{"compound": "gold monobromide (AuBr)", "system": "Se atom occupying a Br lattice site (SeBr) in a sheet, 1 in every 18 substituted", "method": "PBEsol", "lattice constant a [Å]": 5.866, "lattice constant b [Å]": 5.760, "height between the outermost atoms [Å]": 4.225, "mean distance from the doped site to its 2 nearest neighbours [Å]": 2.379, "change in area per atom [%]": 0.046}
{"compound": "InGaAsSb", "space_group": "R3m", "system": "neutral Sb interstitial (Sb(i)), supercell of 52 atoms", "method": "LDA", "density of states within about 0.4 eV of the Fermi level [states/eV per atom]": 0.163}
{"compound": "wurtzite carborundum", "system": "neutral C on the Si site (CSi), 36-atom host supercell, Si-rich regime", "method": "PBEsol", "remark": "doubtful: it includes the strain energy of another functional's geometry", "formation energy [eV]": 4.33}
{"compound": "tricobalt tetraoxide (Co3O4)", "space_group": "Fd-3m", "system": "neutral interstitial N (N(i)), supercell of 28 atoms", "method": "MS2", "net spin moment of the cell [μB]": 1, "largest spin moment on one atom [μB]": 2.622}